| formula | space group | case | functional | remark | result |
|---|---|---|---|---|---|
| K2Rb2OBr2 | I4/mmm, #139 | - | r²SCAN+rVV10 | - | bulk modulus 19 GPa |
| Ru7Co | P-6m2, #187 | - | r2SCAN | - | net moment 0.00 μB per atom |
| Li2CaGeO4 | I-42m | - | G0W0 with the Bethe-Salpeter equation (from r²SCAN) | - | theoretical optical gap by G0W0 and the Bethe-Salpeter equation 6.73 eV; energy of the lowest direct exciton by G0W0 and the Bethe-Salpeter equation 6.79 eV; theoretical binding energy of the exciton that the optical gap counts 0.60 eV |
| GaMn3V2 | Cmmm, #65 | - | r2SCAN | - | bulk modulus 95 GPa |
| FeZn | P4/mmm | (001) surface | r2SCAN | - | surface energy 1.96 J/m² |
| ZnBe3Se4 | P-43m | - | G0W0 from r²SCAN, before the exciton | - | theoretical band gap by G0W0, before the exciton 4.22 eV |
| TcAl | P4/mmm | - | r2SCAN | - | density 7.39 g/cm³; energy above competing phases 206 meV/atom; states at Fermi level 0.86 per eV per atom |
| Ga5Pt2La | Immm, #71 | - | r2SCAN | - | theoretical band gap 0.00 eV |
| CdI2-type silicon disulfide | P-3m1, #164 | - | diffusion Monte Carlo on cohesion (with LDA's fixed nodes, against r²SCAN+rVV10) | - | correction by diffusion Monte Carlo to the cohesive energy -0.20 eV per atom |
| Ba(OCN)I | Pnma | - | r2SCAN | - | net moment 0.00 μB per atom |
| chalcopyrite magnesium silicon phosphide | - | - | LDA | - | net moment 0.00 μB per atom |
| C6O2F4 (fluoranil) | P2_1/c, #14 | - | HSE06 | - | theoretical band gap 2.74 eV |
| Al5As2PSe3 | Pmm2, #25 | - | HSE06 | - | theoretical band gap 1.95 eV |
| MoLi3O4 | Pmmn, #59 | (001) slab | r2SCAN | - | surface energy 0.43 J/m² |
| Os2TaMg | Fm-3m, #225 | - | r2SCAN | - | energy of formation -0.23 eV per atom |
| In2Ba3O6 | I4/mmm, #139 | - | AMSET (on r²SCAN's bands) | - | mobility of electrons in the cell 37.0 cm²/(V s); mobility of holes in the cell 9.0 cm²/(V s) |
| Mn3Si2Se6 | P-31c, #163 | - | r²SCAN+rVV10 | - | net moment 0.45 μB per atom |
| orthorhombic perovskite gadolinium orthogallate | - | - | PET-OMat corrected by r²SCAN | - | difference between the largest and the smallest expansion along the cell's axes, from 300 K to 1200 K, in dynamics under a potential corrected by DFT 7.5 10⁻⁶/K; size of the mean linear thermal expansion from 300 to 1200 K 11.6 10⁻⁶/K |
| Ir3Si | I4/mcm, #140 | - | r²SCAN+DMFT at 600 K with a fixed double counting | - | magnetic ions' share of the states at the poorer edge of the gap by DMFT, taken as 0 if there is no gap or a wide band sets it 0.00 % |
| SrAlIO6 | P312 | (0001) surface | r2SCAN | may be polar | surface energy 2.40 J/m² |
| IrZr2 | I4/mcm, #140 | (332) slab | r2SCAN | - | surface energy 1.94 J/m² |
| HfZrO4 | P21 | (111) surface | r2SCAN | - | surface energy 1.39 J/m² |
| CaZnF4 | I41/a | - | r2SCAN | - | net moment 0.00 μB per atom |
| Al3MnTa2 | R-3m, #166 | - | r2SCAN | - | volume 15.2 Å³ per atom |